Calculated properties

Ta4CuGe (I422, No. 97)
functional: DFT-r2SCAN
CIE 1976 lightness: 76
CIELAB red-green coordinate a*: 1
b* coordinate in CIELAB colour space: -1
CIELAB chroma: 1

C10H10CoF6O5 (P-1, No. 2)
functional: r2SCAN+rVV10
average QTAIM charge of Co: 1.48 e
average QTAIM charge of H: 0.17 e
average QTAIM charge of C: 0.70 e
average QTAIM charge of O: -1.22 e
average QTAIM charge of F: -0.68 e

BaGd2Te4 (Pnma)
functional: r2SCAN+rVV10
pressure derivative of the band gap: -71.2 meV/GPa
theoretical slope of Eg versus the natural logarithm of volume: 3.02 eV
theoretical direct band gap deformation potential ∂Eg,dir/∂ln V: 3.02 eV
logarithmic volume derivative of the magnetic moment: 0.01
modulus of hydrostatic compression: 42.4 GPa

CrSi (P4/nmm, No. 129)
functional: DFT-r2SCAN
principal component of the electric field gradient at the chromium site: -1.78 ×10²¹ V/m²
EFG asymmetry (Cr): 0.00
abs(CQ) for Cr: 6.46 MHz
frequency of the uppermost Cr NQR line: 3.23 MHz
principal component of the electric field gradient at the silicon site: -2.56 ×10²¹ V/m²
EFG asymmetry (Si): 0.00